amorphous Ta2O5 with 4.7 OH per nm², full inhibitor layer of butylphosphonic acid (bound by BuPO3H2 + OH* → PC4H10O3* + H2O), 1.27 nm² cell, 4.7 molecules per nm²; optB88-vdW//r²SCAN+rVV10 (remark: r2SCAN+rVV10 missed its lab check on layers' densities and losses; one patch of a glass that a learned potential made; sensitive to the site; the slab has a lower form); average reaction energy per molecule -1.29 eV; reaction energy of putting back the most weakly held molecule -1.14 eV
amorphous Si3N4 with 4.3 NH2 and 4.3 NH per nm², full inhibitor layer of benzoic acid (bound by PhCOOH + NH2* → C7H5O2* + NH3), 1.16 nm² cell, 4.3 molecules per nm²; optB88-vdW//r²SCAN+rVV10 (remark: r2SCAN+rVV10 missed its lab check on layers' densities and losses; one patch of a glass that a learned potential made; the slab has a lower form); average reaction energy per molecule -0.94 eV; reaction energy of putting back the most weakly held molecule -0.81 eV
amorphous Al2O3 with 7.2 OH/nm², full inhibitor layer of ethanol (bound by EtOH + OH* → C2H5O* + H2O), 5.4 molecules per nm² in a 1.11 nm² surface cell; ωB97M-V//r²SCAN+rVV10 (remark: r2SCAN+rVV10 missed its lab check on layers' densities and losses; one patch of a glass that a learned potential made; the slab has a lower form); average reaction energy per molecule -0.12 eV; reaction energy of putting back the most weakly held molecule -0.01 eV
amorphous HfO2 with 6.7 OH/nm², full inhibitor layer of hexafluoroacetylacetone (enol) (bound by Hhfac + OH* → C5HO2F6* + H2O), 2.5 molecules per nm² in a 1.19 nm² surface cell; optB88-vdW//r²SCAN+rVV10 (remark: r2SCAN+rVV10 missed its lab check on layers' densities and losses; one patch of a glass that a learned potential made); average reaction energy per molecule -0.93 eV; reaction energy of putting back the most weakly held molecule -0.93 eV